Computed values

r2SCAN run on full-Heusler ScPd₂Sn, (110) facet finished: electron work function = 4.0 eV
r²SCAN+rVV10 run on RaY₂O₂ (space group #139), (001) facet finished: electron work function = 2.2 eV
r2SCAN run on NaTl-type LiGa, (331) facet finished: electron work function = 3.5 eV
r2SCAN run on normal spinel ZnFe₂O₄, (100) facet finished: electron work function = 4.8 eV
r2SCAN run on BaNi₂Ge₂ (space group #139), (105) facet, no spin finished: electron work function = 2.9 eV
r2SCAN run on Pt₂MnSi (space group #63), (130) facet finished: electron work function = 4.8 eV
RPBE run on Ni2BiTe (space group P-6m2), (11-22) surface, no spin finished: electron work function = 4.0 eV
r2SCAN run on SrAcIn (space group #194), (0001) facet finished: electron work function = 2.4 eV
r2SCAN run on TaPt₃ (space group #11), (10-1) facet finished: electron work function = 4.9 eV
PBEsol run on YNbSi (space group P4/nmm), (001) surface finished: electron work function = 2.5 eV
r2SCAN run on Ba3Zn2Ga (space group C2/c), (100) surface finished: electron work function = 2.3 eV
r2SCAN run on Ta₆NbW₃ (space group #11), (001) facet finished: electron work function = 3.9 eV
r2SCAN run on YZrNi₈B₂ (space group #191), (10-11) facet, no spin finished: electron work function = 4.1 eV
r2SCAN run on Nd5Ir2Bi (space group I4/mcm), (001) surface finished: electron work function = 3.6 eV
r2SCAN run on Ni₃Pt₄Al (space group #139), (116) facet finished: electron work function = 4.9 eV
r2SCAN run on La₁₃Ga₂ (space group #2), (212) facet finished: electron work function = 3.1 eV